Computed values

PBEsol0 gives La2O6SnSr (R-3, #148) a calculated Eg (direct) of 6.442 eV.
PBEsol predicts that AgAu (P4/nmm, #129) has a mean atomic volume of 17 Å³/atom.
PBEsol gives rock-salt NbC (Fm-3m) (+2.25% uniaxial strain along [111], other dimensions held) a mean nearest-neighbour (NN) spacing of 2.242 Å, a shortest bond length from Nb to its first coordination sphere of 2.242 Å and a maximum distance from Nb to its first-shell neighbors of 2.242 Å.
LDA predicts that PdTi5 (Cmmm, #65) (+3% [100] uniaxial strain, lateral dimensions fixed) has a DOS within ~0.2 eV of EF of 1.563 states/eV per atom.
PBEsol predicts that Al3AsSb2 (I-4m2) has a transverse sound velocity vt of the polycrystalline aggregate of 2.772 km s⁻¹ and a Debye temperature from elastic wave velocities of 305.9 K.
r²SCAN+rVV10 gives ordered PdSe0.5S1.5 (P-3m1, #164) a calculated bandgap energy of 0.0 eV.
r2SCAN gives HgGa4Sb4Te (R3m) (-1% uniaxial strain along [11-20]) a mean atomic volume of 30 Å³/atom.
r2SCAN gives Al2As3In3N2 (R3m, #160) a mean atomic volume of 21 Å³/atom.